We ran DFT (r2SCAN) on BaLiBr3 (No. 63) and found that its ε_inf is 3.35, its lowest zone-centre optical mode frequency is -88 cm^-1 and its max. Gamma-point phonon frequency (incl. LO/TO splitting) is 317 cm^-1.
When Al2TeS4 (No. 87) is calculated with DFT (r2SCAN), the ε_inf is 6.50.
When Ge3TeI2Br2 (No. 5) is calculated with DFT (r2SCAN), the ε_inf is 8.44.
When Pb6Sb6S17 (P21212) is calculated with DFT (r2SCAN), the ε_inf is 10.32, the lowest zone-centre optical mode frequency is 19 cm^-1, the max. Gamma-point phonon frequency (incl. LO/TO splitting) is 455 cm^-1 and the mean infrared-active phonon frequency is 51 cm^-1.
When Hf3Cl10 (No. 2) is calculated with DFT-PBEsol, the ε_inf is 3.85, the lowest zone-centre optical mode frequency is 21 cm^-1, the max. Gamma-point phonon frequency (incl. LO/TO splitting) is 366 cm^-1, the largest principal component of the Born dynamical charge on hafnium is 7.20 e and the maximum principal refractive index n_max is 2.53.
When scheelite-type Mo2BiNaO8 (No. 82) is calculated with DFT (r2SCAN), the ε_inf is 4.84.
When NaAsSe2 (No. 9) is calculated with DFT (r2SCAN), the ε_inf is 6.02, the lowest zone-centre optical mode frequency is 43 cm^-1, the max. Gamma-point phonon frequency (incl. LO/TO splitting) is 298 cm^-1 and the mean infrared-active phonon frequency is 122 cm^-1.
When NaPF6 (P6322) is calculated with DFT (r2SCAN), the ε_inf is 1.62.